crystal, space group, functional, remark, ΔE_f [eV per atom]
Pd4Pt4Si3Ge, I4mm, PET-OMat-S (machine-learned potential), -, -0.6
Ni2PSb2Cl, P2_1, PET-OMat-S (machine-learned potential), -, -0.2
MgZn3Se4, P-43m, PET-MAD-S 1.6+D3(BJ) (machine-learned potential), -, -1.0
PuGa, P4/mmm, PET-OMat-S (machine-learned potential), not the ground state, -0.4
Ga6AsSb5, Pmm2, DFT (PBEsol), -, -0.1
Mg2SnCdSe4, C2/m, DFT-LDA, doubtful: it includes the strain energy of another functional's geometry, -0.8
Ba2RuPbS6, P4/mmm, MACE-MPA-0 (machine-learned potential), -, -0.7
Li3AgY4Se8, P-3m1, mBEEF, -, -1.7